Computed values

Ba₂VS₄ in I4/mmm, no. 139, In incorporated on the vanadium sublattice (In_V), site fraction 1/5 | r²SCAN | N(E) within ~0.4 eV of EF: 0.281 states/eV per atom | degree of spin polarisation around EF: 77.22 % | total spin moment per cell: 3 μB | largest local magnetic moment (spin contribution): 0.906 μB
ScPd in Pm-3m, In substituting for Pd, 1 in 16 | r²SCAN | N(E) within ~0.4 eV of EF: 0.641 states/eV per atom